According to DFT-PBEsol, a slab model of the (001) surface of Sn2CuSr (around 9 angstroms thick, outermost tin swapped out for germanium) has a mean distance to the nearest neighbour of 2.747 Å, a height between the outermost atoms of 6.887 Å and a distance from a replaced site to the nearest atom of the rest of the film of 2.390 Å. According to hybrid DFT (HSE06), the (100) surface of MgPtGa3 [I4mm] (5.7 Å film) (remark: doubtful) has a density of states within about 0.2 eV of the Fermi level of 0.393 states/eV per atom. According to BEEF-vdW, a neutral S vacancy (site 2 of 5) in Hf3ZrS5Te3 [Pm] (24-atom cell, from the pure elements) (remark: doubtful: it includes the strain energy of another functional's geometry) has a formation energy of 3.90 eV. According to DFT-PBEsol, an As atom occupying a Sb lattice site (AsSb) in rhombohedral Pd4Mg3Sb [R-3m] (1/4 substitution) has a substitution energy of 0.43 eV. At the WC level, a Sb atom occupying a Nb lattice site (SbNb) (site 4 of 4) in trigonal Nb4TaZrN6 [P3m1] (1/16 substitution) (remark: doubtful: it includes the strain energy of another functional's geometry) shows a substitution energy of 6.50 eV. At the HSE03 level, a slab model of the (001) surface of RuCaO3 (around 8 angstroms thick, outermost oxygen swapped out for selenium) shows a theoretical band gap of 0.00 eV. According to r2SCAN+rVV10, a N atom occupying an O lattice site (NO) (site 3 of 3) in trigonal Pb3Mg3P2TeO14 [P321] (1/28 substitution) has a net spin moment of the cell of 1 μB and a largest spin moment on one atom of 0.541 μB. According to DFT (r2SCAN), a cubic Fr2Se(110) slab [Fm-3m] (8.9-Å-thick slab) has an ionization energy of 3.12 eV. According to BEEF-vdW, a Co atom occupying a Pt lattice site (CoPt) in cubic Ni4PtHf [F-43m] (1/4 substitution) (remark: doubtful: the run may have ended in a false, metastable or unconverged electronic or spin state) has a density of states within about 0.4 eV of the Fermi level of 1.319 states/eV per atom, a net spin moment of the cell of 0.002 μB and a largest spin moment on one atom of 0.000 μB. At the hybrid DFT (HSE06) level, trigonal ZrHfCS [P-3m1] shows a density of states within about 0.4 eV of the Fermi level of 0.177 states/eV per atom. According to DFT (r2SCAN), orthorhombic Sr3SiCl2 [Immm] (remark: doubtful: the gap is so narrow that the bands may be inverted) has a hole mass (harmonic mean over directions) of 0.306 m_e. At the hybrid DFT (HSE06) level, a neutral H interstitial in CsKPdH4 [I-4m2] (56-atom cell) shows a theoretical widest gap near the Fermi level of 1.847 eV, a theoretical gap between filled and empty levels of 1.847 eV, a net spin moment of the cell of 1 μB and a largest spin moment on one atom of 0.206 μB. According to DFT-PBEsol, the (0001) surface of RuRh [P-3m1] (17.1 Å film) has a density of states within about 0.2 eV of the Fermi level of 1.038 states/eV per atom. At the DFT (r2SCAN) level, the (10-10) surface of LaScPd2Ga2 [P-3m1] (7.7 Å film) shows a mean distance to the nearest neighbour of 2.614 Å, a distance between the film's outermost nuclei of 6.003 Å and a shortest distance between two atoms of 2.439 Å. According to hybrid DFT (HSE06), Ba2SrCaS4 [Cmmm] has a mean distance from Ba to its 6 nearest neighbours of 3.087 Å. At the hybrid DFT (HSE06) level, monoclinic Al2Ga2NP3 [Cm] shows a lattice constant a of 12.21 Å, a lattice constant b of 3.663 Å, a lattice constant c of 6.369 Å, a density of 3.559 g/cm³, a mean distance to the nearest neighbour of 2.145 Å and a β of the conventional cell of 100.5 °. According to r2SCAN+SOC, TiRh8 [I4/mmm] (remark: doubtful: it includes the strain energy of another functional's geometry) has a formation energy of -0.28 eV/atom. According to MACE-MPA-0 (machine-learned potential), a vanadium atom occupying a Pd lattice site in delta-Al3Pd2 [P-3m1] (1/18 substitution) has a substitution energy of 2.29 eV. At the DFT-PBEsol level, neutral O in an interstitial position (O_i) in tetragonal Ga2RuV5 [P-4m2] (32-atom supercell) shows a density of states within about 0.4 eV of the Fermi level of 0.875 states/eV per atom. At the DFT-PBEsol level, the (11-20) surface of RbLiGeF6 [P312] (5.2 Å film) shows an ionization energy of 8.98 eV. At the DFT-PBEsol level, neutral antisite Sr on the Bi sublattice (SrBi) in hexagonal Bi2PtSr6 [P-62m] (27-atom supercell) shows a density of states within about 0.4 eV of the Fermi level of 0.726 states/eV per atom. According to hybrid DFT (HSE06), a hexagonal Sc3O(11-20) slab [P6322] (13.9-Å-thick slab) has a density of states within about 0.2 eV of the Fermi level of 0.715 states/eV per atom. At the hybrid DFT (HSE06) level, Te substituting for Se in CsCo2Se2 [I4/mmm] (1 in 10) shows a density of states within about 0.4 eV of the Fermi level of 0.123 states/eV per atom, a spin polarisation near the Fermi level of -16.52 %, a net spin moment of the cell of 24.96 μB and a largest spin moment on one atom of 2.325 μB. According to PET-OMat-S (machine-learned potential), a neutral Al vacancy defect (VAl) in trigonal Al3NiPtCoZr3 [P3] (27 atoms per supercell, pure elements as reference) has a formation energy of 2.45 eV.